Computed values

Formula	Space group	Case	Theory	Remark	Result
H in place of O at the 180° domain wall on (21-30) in wurtzite ZnO	-	an IDB* with a kink every 2½ cells, whose step moves those kinks, charge +1, one defect per 89 Å² of wall	LDA on r²SCAN+rVV10 geometries	not checked against measurements; uncorrected for its images' field, which can attract the wall	domain-wall binding energy of the defect (positive = bound) 0.258 eV; magnitude of the defect energy difference between the two domains 0.001 eV
zero-bias junction of FE Hf₀.₅Zr₀.₅O₂(001) (Pca2_1) with N-terminated VN(111) on both sides	-	8 cation planes thick, ordered alloy, rock-salt VN strained to fit the film, abrupt single-domain model, polarization counted from cubic fluorite	r²SCAN+rVV10	not checked against measurements	minor principal strain imposed on the electrode to fit the film (positive in tension) 4.3 %; maximum principal strain of the electrode matched to the film (tensile positive) 4.5 %
InGaZnO₄ (amorphous, 6.9 surface OH per nm²)	-	surface Zn atom (bonded to 4 O, and to F of the adsorbate; 1.3 Å below the adsorbate-free surface's top heavy atom) beside reacted F2 (split into F (on Ga and Zn) and F (on Ga)), coverage 0.86 per nm²	r²SCAN ΔSCF on r²SCAN+rVV10 geometries	its lab check passed, but had no case like this; one small patch, and a learned potential made the glass; the surface is metastable, as it has a lower form; other products may be lower	EB(Zn 2p3/2) − EB(substrate Zn 2p3/2) 0.34 eV; initial-state contribution to the Zn 2p3/2 core-level shift relative to the substrate peak -0.23 eV; Zn 2p3/2 final-state shift vs. the substrate line 0.57 eV
clean (001) surface of germanium with 2×1 periodicity	-	reaction BH3(g) → BH2* + H* (dissociative adsorption; BH2 goes to the Ge atom and H to the Si atom) at the two atoms of one dimer (bare Ge and bare Si), 2.56 nm² cell	r²SCAN+rVV10	not checked against measurements; other bonds change too	energy change on going from the separated reactants to the product -1.94 eV
an N vacancy near the interface of pseudomorphic Al0.25Ga0.75N on GaN(0001)	-	1.0 Å into the Al0.25Ga0.75N from interface 1, the Ga face, (0001), of GaN against Al0.25Ga0.75N, total charge +2, reaction: H in the N vacancy → the vacancy + H on a nearby anion	HSE06 hybrid DFT	one path at one site in one model; the products have a lower arrangement; not checked against measurements	Ea,rev 0.89 eV; EFS − EIS 1.49 eV
wurtzite-structure GaN containing 16.7 at.% calcium and 8.33 at.% niobium relative to total cations	-	stress-free, one quasi-random Ga36Ca8Nb4N48 cell	r2SCAN meta-GGA	the same calculation in r2SCAN+rVV10 missed its lab check	electronic dielectric constant in the basal plane 5.90; optical dielectric constant along the c-axis 5.98
freestanding (100)-oriented Hf₀.₅Zr₀.₅O₂ thin film 6 cation layers thick, cut from the ferroelectric orthorhombic Pca2_1 phase	-	polar axis c, Hf and Zr in alternate planes, 1×2 cell, bare, doped with 2 La for Hf and 1 O vacancy per 51 Å² cell, dopants in the second cation layer at the face with the lower vacuum level before doping	r²SCAN+rVV10	not checked against measurements	average effective coordination number (ECN) of lanthanum atoms 6.2; average La bond length 2.406 angstrom; mean QTAIM charge of La 2.12 e; La–La nearest-neighbour separation 3.52 angstrom; separation of the closest La–V_O pair 1.97 angstrom; mean Δ(bond vector) far from dopants 0.02 angstrom
otherwise H-covered Ge(001)-2×1	-	reaction B(CH3)3(g) → B(CH3)2* + CH3* (dissociative adsorption) at the two atoms of one dimer (bare Ge and bare Ge), 2.56 nm² cell	r²SCAN+rVV10	not checked against measurements	adsorption energy of the reactant before it reacts (negative values mean binding) -0.41 eV; energy change on going from the separated reactants to the product -1.39 eV
tungsten	#229	under a constant hydrostatic pressure of 8 GPa, in tension along [111], other stresses relaxed, stress and strain counted from the hydrostatic state	r2SCAN meta-GGA	-	tensile stress (true) at 15% extension 37.1 GPa; tensile stress (true) at 17.5% extension 40.7 GPa; tensile stress (true) at 20% extension 43.8 GPa; tensile stress (true) at 22.5% extension 46.0 GPa; tensile stress (true) at 25% extension 47.3 GPa; tensile stress (true) at 27.5% extension 46.3 GPa
amorphous Si3N4 with 4.3 NH2 and 4.3 NH per nm²	-	reaction N-H* + Ge2H6 → N-GeH3* + GeH4, 1.16 nm² cell	HSE06-D3(BJ)//r²SCAN+rVV10	not checked against measurements; its edge-sharing tetrahedra may be unusually reactive; one patch of a glass that a learned potential made; the slab has a lower form	final-state energy with products adsorbed, relative to reactants at infinite separation -0.37 eV; energy of the separated products relative to the separated reactants 0.04 eV; desorption energy E_des of the gas-phase product 0.41 eV
wurtzite Al0.67Sc0.33N with Zn on 4.17% of the cation sites and O on 4.17% of the anion sites	-	stress-free, one quasi-random Al30Sc16Zn2N46O2 cell	r²SCAN+rVV10	this method missed its lab check	electronic dielectric constant in the basal plane 4.97; optical dielectric constant along the c-axis 5.26
the gas-phase dissociative ionization e⁻ + MoCpF → MoCp + F⁺ + 2 e⁻	-	-	CCSD(T)//ωB97X-D3(BJ)	not checked against measurements; some of this molecule's thresholds have a large triples correction	0 K thermochemical limit for the reaction 23.91 eV
an O vacancy near the interface of Al2O3 on GaN(0001)	-	1.1 Å into the amorphous Al2O3 from interface 2, the N face, (000-1), of GaN against Al2O3, at a site bonded to 3 Al	r2SCAN meta-GGA	one site in one model; a nearby site is lower; a lower state of another sort isn't counted; the defect moves or rebonds away from this site; a lower structure may be missing; the same calculation in HSE06 missed its lab check	effective correlation energy U_eff at charge state +1 0.11 eV
double-layer WSSe with AbA BcB stacking order and Se-terminated outer surfaces (planes Se, W, S, S, W, Se)	-	sites lettered from the bottom, anions in capitals	HSE06-D3(BJ) on r²SCAN+rVV10 geometries	not checked against measurements	dipole potential step (upper vacuum relative to lower vacuum) -57.0 mV
a single Cu adatom on TiN(111), with a full layer of O in the places of the next N	-	-	rev-vdW-DF2	the same calculation in r2SCAN+rVV10 missed its lab check on barriers; an idealized termination	lowest hopping diffusion barrier 0.102 eV
a-SiO₂ with an OH site density of 4.1 sites/nm²	-	reaction Ru(tmm)(CO)3 → Ru(tmm)(CO)2* + CO (Ru(tmm)(CO)3 = tricarbonyl(trimethylenemethane)ruthenium) at a full inhibitor layer of (3-aminopropyl)triethoxysilane (bound by APTES + H* → SiC7H18NO2* + C2H6O; 1.4 per nm²), 1.45 nm² cell, gas at 10 Pa	transition-state theory on ωB97M-V//r²SCAN+rVV10	not checked against measurements; from a constrained structure, not a true saddle; one patch of a glass that a learned potential made; the slab has a lower form; with estimated vibrations	log10(k/s⁻¹) from the adsorbed state at 250 °C -6.1